substitutional Ti_Si at the coincidence-site interface of C54-structure TiSi2(001) with TiN(111) terminated by N, interfacial area of 1.38 nm² per antisite, 7:19 surface-cell matching, rotated 4.2°, strains of -3.1% and -3.6% applied to TiN, a the shortest and c the longest lattice axis | r²SCAN (remark: not checked against measurements; an idealized interface, with no sites tried inside the TiN; the fracture surfaces are metastable; the host has moments that may be an artifact; the conductor would break within itself first) | free-surface segregation energy from a substitutional site in bulk TiSi2 (negative if bound) (antisite atom on the TiN fracture surface): -5.26 eV